formula & space group & method & formation enthalpy [eV per atom] \\
\hline
Y3FeC4 & Immm & r²SCAN & -0.29 \\
Hf2V5Ni3 & Pmma & r²SCAN & -0.21 \\
TlAgCd2Te3 & P63/mmc & r2SCAN+rVV10 & -0.32 \\
WCu & P-1 & r²SCAN & 0.06 \\
NiB3 & P21 & r²SCAN & -0.04 \\
Nb3In6Si & Cm & r²SCAN & -0.16 \\
CaPd5C3 & P-3m1 & r²SCAN & -0.02 \\
Ta5BN2 & R-3m & r²SCAN & -0.86 \\
ThMn2Al3 & P6/mmm & r²SCAN & -0.41 \\
WCu3 & Pbcm & r²SCAN & 0.07 \\
Cu2FeAlO5 & P-1 & r2SCAN+U & -1.75 \\
Mn3Ni24Ge4Sb & Pm-3m & r²SCAN & -0.18 \\